ωB97X-D3(BJ) predicts that the entrance-channel complex of the gas-phase Sn(CH$_{3}$O)(CH$_{3}$)$_{3}$ + CH$_{3}$OH → Sn(CH$_{3}$O)$_{2}$(CH$_{3}$)$_{2}$ + CH$_{4}$ protolysis (calculated as a singlet) has an entropy with respect to the infinitely separated reactants (298 K, 1 bar) of -146.2 J/(mol K) and a net charge of the first reactant fragment from Hirshfeld population analysis of 0.05 e. ωB97X-D3(BJ) gives the entrance-channel complex of the gas-phase TaI$_{5}$ + H$_{2}$O$_{2}$ → Ta(OOH)I$_{4}$ + HI protolysis (calculated as a singlet) an entropy with respect to the infinitely separated reactants (298 K, 1 bar) of -155.4 J/(mol K) and a net charge of the first reactant fragment from Hirshfeld population analysis of -0.11 e. ωB97X-D3(BJ) gives the entrance-channel complex of the gas-phase Si(OCH$_{3}$)$_{4}$ + HCOOH → Si(OCH$_{3}$)$_{3}$(OCHO) + CH$_{3}$OH protolysis (calculated as a singlet) an entropy with respect to the infinitely separated reactants (298 K, 1 bar) of -146.7 J/(mol K) and a net charge of the first reactant fragment from Hirshfeld population analysis of 0.09 e. ωB97X-D3(BJ) gives the reactant complex of the gas-phase protolysis MoO(OH)2Cl2 + H2O → MoO(OH)3Cl + HCl (singlet) an entropy with respect to the infinitely separated reactants (298 K, 1 bar) of -132.0 J/(mol K) and a net charge of the first reactant fragment from Hirshfeld population analysis of -0.13 e. ωB97X-D3(BJ) predicts that the entrance-channel complex of the gas-phase Hf(OH)$_{2}$Cl$_{2}$ + H$_{2}$O → Hf(OH)$_{3}$Cl + HCl protolysis (calculated as a singlet) has an entropy with respect to the infinitely separated reactants (298 K, 1 bar) of -142.0 J/(mol K) and a net charge of the first reactant fragment from Hirshfeld population analysis of -0.20 e. ωB97X-D3(BJ) gives the product complex of the gas-phase ligand exchange TiF4 + SnCl4 → TiClF3 + SnCl3F (singlet) an entropy with respect to the infinitely separated reactants (298 K, 1 bar) of -139.0 J/(mol K), an internuclear distance R(F–Sn) of the additional bond between the two reactant fragments of 2.35 Å, a MBO(F–Sn) for the additional bond between reactants 1 and 2 of 0.22 and a net charge of the first reactant fragment from Hirshfeld population analysis of -0.14 e. ωB97X-D3(BJ) predicts that the product-side complex on the gas-phase ligand-exchange pathway from ZrH$_{2}$F$_{2}$ + SiH$_{4}$ to ZrH$_{3}$F + SiH$_{3}$F (calculated as a singlet) has an entropy with respect to the infinitely separated reactants (298 K, 1 bar) of -123.6 J/(mol K) and a net charge of the first reactant fragment from Hirshfeld population analysis of -0.09 e. ωB97X-D3(BJ) predicts that the product complex of the gas-phase protolysis Ni(CH2CHCH2)Cp + CH3CH2OH → Ni(CH3CH2O)Cp + CH3CHCH2 (calculated as a singlet) has an entropy with respect to the infinitely separated reactants (298 K, 1 bar) of -171.5 J/(mol K) and a net charge of the first reactant fragment from Hirshfeld population analysis of 0.25 e.